Calculated properties

## Mo_i in amorphous Sc2O3, 0 charge state, average over supercells
r2SCAN meta-GGA results
remark: a learned potential made the glass
Bader charge of molybdenum (Mo) at the saddle point of the diffusion hop: 0.71 e
saddle-point net spin moment for migration: 1 μB
d_NN(Mo) at the migration transition state: 1.97 Å
distortion energy of the amorphous matrix at the saddle point for migration: 3.52 eV

## the aqueous oxidation of the Si-Ge bond of SiF3-Ge(GeH3)3 (a cluster model of SiGe) by peracetic acid, 3 further explicit waters, etchant at 1 mol/L, multistep oxidation
ωB97M-V/C-PCM//B3LYP-D4 results
remark: this method missed its lab check; ωB97M-V's barriers for Ge and SiGe are far above those from measured etch rates
free energy of activation ΔG_act (25 °C, max. rise from reactants or any prior minimum): 70.8 kJ/mol
log10(k_Eyring/s⁻¹) per bond at 25 °C with 1 mol/L etchant: 0.4